DFT results

When ytterbium-doped ZrO2 in the polar Pca2_1 phase, Yb on 12.5% of cation sites with compensating V_O on 3.12% of O sites (0 GPa, Zr28Yb4O62 quasirandom supercell, single configuration) is calculated with r2SCAN+rVV10, the effective coordination number of ytterbium is 6.7, the mean bond length around Yb is 2.250 Å, the effective coordination number of zirconium is 6.5, the mean bond length around Zr is 2.139 Å, the effective coordination number of oxygen is 3.4 and the mean bond length around O is 2.149 Å.